Calculated properties

According to GGA-PBEsol, the band of the antisymmetric In-C stretch of CH3 bonded to In (one mode per cell) at the reacting site after the step Hf-O-H* + InMe3 → Hf-O-InMe2* + CH4 (earlier: HfCl4 binds at O-H and loses Cl as HCl, then H2O replaces the grafted group's Cl with OH, releasing HCl (three times)) on hydroxylated (101) face of α-cristobalite SiO₂ with 4.9 OH nm⁻² present as single silanols (lateral cell size 1.6 nm²) (remark: not checked against measurements; noisy force constants; the product may have lower forms) has an IIR per cell (E ⊥ surface) of 8.7 km/mol.